Calculated properties

r2SCAN predicts that Au$_{2}$Ni$_{2}$SnSb (gold nickel tin antimonide) in I4mm, no. 107 has a formation energy of -0.05 eV per atom. r2SCAN+D3(BJ) gives Br2 H3 I1 Se3 Th3 in Cm, no. 8 a formation energy of -1.66 eV per atom.